{"formula": "amorphous HfO2 with 6.7 OH per 100 Å² of surface", "case": "reaction MoOCl4 → MoOCl3* + Cl*, 1.19 nm² periodic slab, gas held at 10 Pa", "xc": "transition-state theory on r²SCAN+rVV10", "remark": "this method missed its lab check on sticking probabilities; a lower path may exist; a proton moves first, over the path's highest saddle; includes a rearrangement of the surface; one patch of a glass that a learned potential made; other bonds change too", "log₁₀ of the net reaction rate per surface site (s⁻¹) at 150 °C, side reactions ignored": 3.1, "log₁₀ of the net reaction rate per surface site (s⁻¹) at 250 °C, side reactions ignored": 2.4, "log₁₀ of the net reaction rate per surface site (s⁻¹) at 350 °C, side reactions ignored": 2.0, "log₁₀ of the net reaction rate per surface site (s⁻¹) at 450 °C, side reactions ignored": 1.6}